Calculated properties

monoclinic HfO2 (space group P21/c), N on O's site next to Nb on Hf's site by DFT-HSE06 (remark: N_O–Nb_Hf(+6) may not be converged) → μ$_{spin}$(q = +6) 0 Bohr magnetons
monoclinic ZrO2 (space group P21/c), C on O's site next to Y on Zr's site by DFT-HSE06 (remark: C_O–Y_Zr(+5) may not be converged) → μ$_{spin}$(q = +5) 0 Bohr magnetons
cubic In$_{2}$O$_{3}$, Zn–vacancy complex (Zn$_{\mathrm{In}}$–V$_{\mathrm{In}}$) by DFT-HSE06 → μ$_{spin}$(q = -1) 1 Bohr magnetons
rutile SnO$_{2}$, Sn-site vacancy (V$_{\mathrm{Sn}}$) by DFT-HSE06 (remark: v_Sn(0) can rearrange into a lower defect; the host may rearrange around v_Sn(0); v_Sn can rearrange into a lower defect; another spin is within 0.1 eV) → μ$_{spin}$(q = 0) 0 Bohr magnetons